Formula & Symmetry & System & Functional & Remark & Result & lab value \\
\hline
rhombohedral In₃P₂ (indium phosphide) & No. 166 & - & r²SCAN & - & lowest ω_opt(Γ) (< 0 if imaginary) 64.52 cm-1 & - \\
tetragonal LaAg₂ intermetallic & No. 139 & - & HSE & - & lowest ω_opt(Γ) (< 0 if imaginary) 86.38 cm-1 & - \\
Nb2O5 & C2/m & -0.8% uniaxial strain along [100] & SOGGA11 & doubtful: it relaxed to a cell whose proportions differ from the given one's by over 8% & lowest ω_opt(Γ) (< 0 if imaginary) 108.3 cm-1; average high-frequency dielectric constant 3.956; orientationally averaged refractive index in the long-wavelength limit 1.989 & unstrained Nb2O5 (B, C2/c): refractive index 2.64 (at 632.8 nm) \\
trigonal AuI (gold iodide) & No. 164 & - & PBEsol+D3(BJ) & - & lowest ω_opt(Γ) (< 0 if imaginary) 42.03 cm-1 & - \\
monoclinic AgAuTe₂ (silver gold telluride) & No. 12 & - & HISS & doubtful: it relaxed to a cell whose proportions differ from the given one's by over 8% & lowest ω_opt(Γ) (< 0 if imaginary) 30.99 cm-1 & - \\
tetragonal PtNi₄ intermetallic & No. 87 & -1.5% uniaxial deformation along [110] & MEAM (force field) & - & lowest ω_opt(Γ) (< 0 if imaginary) 166.7 cm-1 & - \\
K2MgTiTe4 & I-42m & - & GGA-PBEsol & - & lowest ω_opt(Γ) (< 0 if imaginary) 52.07 cm-1 & - \\
hexagonal Al₂SrO₄ & No. 182 & - & r²SCAN & - & lowest ω_opt(Γ) (< 0 if imaginary) -105.7 cm-1 & - \\
hexagonal Ti₂Al intermetallic & No. 194 & - & EAM (force field) & - & lowest ω_opt(Γ) (< 0 if imaginary) -67.05 cm-1 & - \\
cubic TaNiSi (tantalum nickel silicide) & No. 216 & - & r²SCAN & - & lowest ω_opt(Γ) (< 0 if imaginary) 237.6 cm-1 & - \\
HfTiTe4 & P2/m & - & optB88-vdW & - & lowest ω_opt(Γ) (< 0 if imaginary) 72.13 cm-1 & - \\
tetragonal Y₂Ag intermetallic & No. 140 & - & GGA-PBEsol & - & lowest ω_opt(Γ) (< 0 if imaginary) 63.06 cm-1 & - \\
MnP-type PtSi & - & - & r²SCAN & - & lowest ω_opt(Γ) (< 0 if imaginary) -28.62 cm-1 & - \\
hexagonal MgTi₅ intermetallic & No. 187 & at 10 GPa & MACE-MPA-0 (machine-learned potential) & - & lowest ω_opt(Γ) (< 0 if imaginary) 59.37 cm-1 & - \\
trigonal InSiTe₃ & No. 162 & -2.4% [1-100] uniaxial strain, lateral dimensions fixed & MACE-MPA-0+D3(BJ) (machine-learned potential) & - & lowest ω_opt(Γ) (< 0 if imaginary) 31.45 cm-1 & - \\
InNiF6 & R-3 & +1.5% uniaxial strain along [0001] & PET-OMat-S (machine-learned potential) & - & lowest ω_opt(Γ) (< 0 if imaginary) 124.0 cm-1 & - \\